Simulation summary

- VO2 (vanadium dioxide) [Pnma, no. 62]: r2SCAN+U energy above hull 75 meV/atom, density 4.17 g/cm³ [experimental value: VO2 (monoclinic, P21/c): density = 4.65 g/cm³ (X-ray density)]
- La2CuZnO6 [R-3, no. 148]: r2SCAN field gradient Vzz (O) 11.4 ×10²¹ V/m², field gradient's asymmetry (O) 0.06, quadrupole coupling size (O) 7.03 MHz, highest NQR line (O) 2.11 MHz